First-principles data

cubic Sr3B2N4 (space group Pm-3m) by r2SCAN+rVV10 → bulk modulus 80 GPa
(111)-oriented cubic LiRhGa2 surface (space group Fm-3m) by r2SCAN → ΔE_C* (r2SCAN) 3.70 eV, energy of adsorption of CH3 (r²SCAN meta-GGA) 0.48 eV, atomic carbon adsorption energy minus CH3 adsorption energy from the r²SCAN meta-GGA 3.22 eV
orthorhombic FeNiP (space group Pnma) by r2SCAN → bulk modulus 160 GPa
Pd4SiSb (space group Pnma) by r2SCAN → D_calc 9.99 g cm⁻³, E_hull (compound itself excluded from the hull) 5 meV atom⁻¹, E_coh per atom 4.50 eV/atom, density of states at the Fermi energy 0.33 per eV per atom
HfMn2Al5 (space group I4/mmm) by r2SCAN → formation enthalpy -0.4 eV/atom
Ta2W5 (space group R-3m) by r2SCAN → spin polarization of the current (negative for minority spin) 0.00 %, minimum directional plasma frequency 5.61 eV, largest principal plasma frequency 6.35 eV, ρλ product 11.3 10⁻¹⁶ Ω m², ρλ along the best axis 10.8 10⁻¹⁶ Ω m², resistivity × electron MFP, worst axis 12.4 10⁻¹⁶ Ω m²
(001)-oriented monoclinic Ba3ScSb3 surface (space group P2_1/c) by RPBE → RPBE adsorption energy of H 0.61 eV, OH adsorption energy (RPBE) -0.86 eV, energy of adsorption of H minus that of OH using the Hammer–Hansen–Nørskov revised PBE (RPBE) functional 1.47 eV
(111)-oriented double perovskite Ba2NiWO6 surface by r2SCAN+U → ionization energy 4.6 eV
orthorhombic HfMoO4 (space group Cmmm), Vac_O^× by r2SCAN → change in net spin moment caused by a single vacancy 2 Bohr magnetons
rhombohedral CuTl2As (space group R3m) by r2SCAN → bulk modulus 23 GPa
orthorhombic GaO (space group Pbca) by r2SCAN → D_calc 4.97 g cm⁻³, E_hull (compound itself excluded from the hull) -30 meV atom⁻¹, E_coh per atom 4.61 eV/atom
(101)-oriented monoclinic As2Te2S surface (space group C2/m) by r2SCAN+rVV10 → surface energy γ 0.2 J m⁻²
orthorhombic Bi2WO6 (space group Aea2), against: GaAs by G0W0@r2SCAN → calculated electronic energy gap E_g in the G0W0 approximation 3.43 eV
Al4GeO8 (space group C2/m) by HSE06 (remark: without LO-TO splitting) → highest phonon wavenumber at q = 0 (without LO–TO splitting) 917 cm^-1
DyHg2Sn (space group P4/mmm) by r2SCAN → D_calc 11.90 g cm⁻³, E_hull (compound itself excluded from the hull) -4 meV atom⁻¹, density of states at the Fermi energy 0.35 per eV per atom
Al32C16OSe8S7 (space group I-4) by r2SCANh → formation enthalpy -0.7 eV/atom